Calculated properties

surface step Ni(CH₂CHCH₂)* + H* → Ni* + CH₃CHCH₂* on the Ni(111) surface | harmonic transition-state theory on r2SCAN+rVV10//rev-vdW-DF2 (remark: the same calculation in rev-vdW-DF2 missed its lab check on barriers; the saddle is only one stage's, and another may be higher; DFT didn't follow the whole path) | log10 of the forward rate constant in s⁻¹ (200 °C, per site at unit coverages): 5.0 | log10 of the forward rate constant in s⁻¹ (300 °C, per site at unit coverages): 6.3 | log10 of the forward rate constant in s⁻¹ (400 °C, per site at unit coverages): 7.2 | log10 of the backward rate constant in s⁻¹ (300 °C, per site at unit coverages): 9.6